Q: What does r2SCAN+rVV10 give for the I4/mmm WSi2 (001)/Fm-3m SrO (100) interface (remark: this method failed a lab check: work of separation)?
A: The work per unit area to separate the interface into two free surfaces is 1.09 J m⁻².

Task: estimate the r2SCAN+rVV10 result for the P63/mmc Hf (0001)/Cm AlGa3N4 (010) [wurtzite (11-20)] interface.
Answer: shortest distance across the interface 2.13 Å and interfacial dipole 0.791 eV

Q: What does r2SCAN+rVV10 with HSE06 band edges give for Pm-3m HoRh (110)/Cmc21 HfGeTe4 (010) (remark: this method failed a lab check: a barrier's change between two metals on one substrate; 4f levels left out)?
A: The Schottky barrier Φn is 0.271 eV and the Schottky barrier Φp is 0.381 eV.

Q: What does HSE06 with spin-orbit coupling where it matters, at 300 K give for wurtzite ZnSe (space group P63mc)?
A: The m*_DOS,h (HSE06) is 0.72 m_0.

Task: estimate the r2SCAN+rVV10 result for the R-3m RbLaS2 (10-14)/P63/mmc MoTe2 (0001) interface.
Answer: work per unit area to separate the interface into two free surfaces 0.333 J m⁻², shortest distance across the interface 3.67 Å and interfacial dipole -0.305 eV

Q: What does r2SCAN+rVV10 give for the I41/amd Mo2N (100)/Fm-3m SrO (100) interface (remark: this method failed a lab check: work of separation)?
A: The work per unit area to separate the interface into two free surfaces is 0.875 J m⁻².

Task: estimate the r2SCAN+rVV10 result for the Pbcn FeAl3Si2 (001)/R-3m RbDyO2 (0001) interface (remark: this method failed a lab check: work of separation).
Answer: work per unit area to separate the interface into two free surfaces 0.425 J m⁻²

Q: What does r2SCAN+rVV10 give for the Fd-3m MgCu2 (100)/Fm-3m BaO (100) interface (remark: this method failed a lab check: work of separation)?
A: The work per unit area to separate the interface into two free surfaces is 0.930 J m⁻².

Q: What does r2SCAN+rVV10 give for the I41/amd Sn (100)/Fm-3m GeTe (110) interface?
A: The shortest distance across the interface is 2.88 Å and the interfacial dipole is -0.466 eV.

Task: estimate the r2SCAN+rVV10 with HSE06 band edges result for the R-3c AlF3 (10-14)/I-42d CdSnP2 (110) heterojunction.
Answer: valence band offset Ev(AlF3) − Ev(CdSnP2) -6.37 eV and conduction band offset Ec(AlF3) − Ec(CdSnP2) 3.18 eV

Task: estimate the r2SCAN+rVV10 with HSE06 band edges result for the NiTe2/1L-MoSi2N4 contact (remark: this method failed a lab check: a barrier's change between two contacts, against spectra).
Answer: Schottky barrier Φn 0.958 eV and Schottky barrier Φp 1.42 eV

Task: estimate the r2SCAN+rVV10 with HSE06 band edges result for the Fm-3m LiH (100)/I4/mmm Ba2ZrO4 (001) heterojunction, coincidence cell 2.
Answer: valence band offset Ev(LiH) − Ev(Ba2ZrO4) 0.782 eV and conduction band offset Ec(LiH) − Ec(Ba2ZrO4) 0.136 eV

Q: What does a dielectric-dependent hybrid + SOC give for the PbHfO3/PbSnO3 interface, coherently strained to (001)-oriented PbSnO3 (remark: this method failed a lab check: barrier for electrons)?
A: The conduction band offset Ec(PbSnO3) − Ec(PbHfO3) is -0.814 eV.

Q: What does HSE06 + SOC give for CdS0.25Se0.75/AlSb on InAs(110)?
A: The valence band offset Ev(CdS0.25Se0.75) − Ev(AlSb) is -1.35 eV, the computed bandgap of CdS0.25Se0.75 is 1.48 eV and the computed bandgap of AlSb is 1.36 eV.

Task: estimate the r2SCAN+rVV10 result for the Fm-3m Al (110)/Cmcm KCuO2 (110) interface.
Answer: shortest distance across the interface 1.77 Å and interfacial dipole 1.41 eV

Q: What does r2SCAN+rVV10 with HSE06 band edges give for the Fd-3m MgAl2O4 (111)/R-3m Sr3V2O8 (0001) heterojunction?
A: The valence band offset Ev(MgAl2O4) − Ev(Sr3V2O8) is 1.12 eV and the conduction band offset Ec(MgAl2O4) − Ec(Sr3V2O8) is 3.16 eV.